Relaxed structures from a DFT study of a free-standing (101) film of 12 cation layers cut from polar orthorhombic (Pca21) ZrO2; polar axis c, bare, faces named by its polarization as cut

They can include metastable forms, forms that only their symmetry keeps from distorting, and reference structures, such as a clean host or a free molecule. Many lattices were held, and may come from another functional. Learned potentials proposed many of the starting structures, and made any amorphous part.

A film (48 O and 24 Zr atoms), relaxed in r2SCAN+rVV10:
72
Lattice="5.0622 0 0 0 7.3253 0 0 0 35.2" pbc="T T F"
O 2.016 5.809 6.981
O 4.614 2.824 7.252
Zr 1.129 0.06 7.748
O 2.013 1.973 7.728
Zr 1.02 4.081 7.737
O 4.798 5.71 7.835
Zr 3.644 2.29 8.934
O 4.68 0.546 9.111
O 2.469 4.178 9.243
O 2.159 7.137 9.455
O 5.034 3.816 9.641
Zr 3.789 5.823 9.551
O 2.698 2.144 10.924
O 5.048 6.072 11.099
Zr 1.424 3.759 11.214
Zr 1.387 0.264 11.371
O 0.262 1.926 11.549
O 2.566 5.535 11.489
O 2.71 0.388 12.915
O 0.128 4.082 12.856
Zr 3.963 2.04 13.051
Zr 3.95 5.694 13.051
O 2.633 3.598 13.187
O 0.171 0.002 13.278
O 0.12 2.196 14.701
O 2.647 5.799 14.679
Zr 1.436 0.145 14.913
Zr 1.4 3.819 14.859
O 2.65 1.804 15.085
O 0.121 5.444 15.066
O 0.133 0.302 16.506
O 2.659 3.962 16.509
Zr 3.946 1.948 16.692
Zr 3.926 5.587 16.693
O 0.128 3.589 16.887
O 2.661 7.223 16.866
O 2.659 2.073 18.312
O 0.132 5.764 18.333
Zr 1.396 0.076 18.507
Zr 1.415 3.716 18.507
O 0.128 1.699 18.691
O 2.666 5.359 18.693
O 2.657 0.216 20.133
O 0.118 3.857 20.114
Zr 3.933 1.843 20.34
Zr 3.969 5.518 20.288
O 2.65 3.463 20.499
O 0.12 7.186 20.522
O 2.706 5.657 21.924
O 0.107 2.059 22.013
Zr 1.434 3.617 22.15
Zr 1.422 7.291 22.151
O 2.665 1.574 22.342
O 0.181 5.27 22.288
O 0.04 0.122 23.713
O 2.796 3.729 23.651
Zr 3.92 5.389 23.83
Zr 3.957 1.894 23.988
O 2.524 6.912 24.104
O 0.169 3.508 24.279
O 2.506 1.839 25.563
O 4.695 5.842 25.744
Zr 1.261 7.157 25.651
O 5.003 1.475 25.962
O 2.15 5.108 26.09
Zr 1.116 3.362 26.27
O 2.27 7.268 27.368
Zr 3.554 1.571 27.467
O 4.544 3.68 27.473
Zr 3.663 5.595 27.451
O 2.084 2.827 27.953
O 4.553 7.169 28.219

A film (48 O and 24 Zr atoms), relaxed in r2SCAN+rVV10:
72
Lattice="5.0622 0 0 0 7.3253 0 0 0 34.4" pbc="T T F"
O 4.682 2.908 7.01
O 2.478 5.816 6.98
O 0.033 5.702 7.185
Zr 1.291 0.079 7.414
Zr 1.195 4.022 7.447
O 2.114 2 7.528
O 4.546 0.489 8.318
Zr 3.82 2.336 8.774
Zr 3.797 5.829 8.752
O 2.533 4.133 9.081
O 0.021 4.057 9.207
O 2.016 7.009 9.196
O 2.529 1.985 10.579
O 4.503 6.422 10.626
O 0.003 1.876 10.725
Zr 1.292 3.697 10.891
Zr 1.248 0.207 11.047
O 1.966 5.537 11.489
O 4.498 4.022 11.95
Zr 3.802 2.052 12.431
Zr 3.799 5.831 12.56
O 2.525 0.37 12.732
O 5.054 0.235 12.841
O 1.965 3.118 12.81
O 4.485 2.613 14.282
O 2.525 5.507 14.252
O 5.057 5.38 14.381
Zr 1.269 7.231 14.526
Zr 1.259 3.691 14.642
O 1.947 1.718 15.161
O 4.482 0.209 15.593
Zr 3.795 5.558 16.102
Zr 3.796 2.02 16.228
O 2.523 3.875 16.363
O 5.055 3.741 16.487
O 1.954 6.633 16.46
O 2.524 1.697 17.909
O 4.486 6.129 17.936
O 5.054 1.563 18.032
Zr 1.265 3.419 18.169
Zr 1.263 7.205 18.294
O 1.951 5.229 18.801
O 4.477 3.72 19.234
Zr 3.791 1.746 19.754
Zr 3.799 5.533 19.87
O 2.526 0.058 20.014
O 1.954 2.826 20.115
O 5.056 7.255 20.145
O 4.496 2.319 21.587
O 2.523 5.202 21.556
O 5.055 5.067 21.664
Zr 1.267 6.932 21.836
Zr 1.269 3.384 21.964
O 1.968 1.415 22.444
O 4.496 7.225 22.905
Zr 3.779 5.229 23.349
Zr 3.822 1.74 23.506
O 2.533 3.561 23.67
O 5.059 3.451 23.818
O 1.971 6.34 23.771
O 2.551 1.38 25.19
O 4.544 5.756 25.2
O 0 1.304 25.317
Zr 1.287 3.101 25.624
Zr 1.263 6.933 25.642
O 2.014 4.948 26.076
O 4.639 3.437 26.865
Zr 3.724 1.413 26.951
Zr 3.82 5.36 26.983
O 2.56 7.06 27.211
O 2.147 2.527 27.387
O 5.005 6.946 27.42
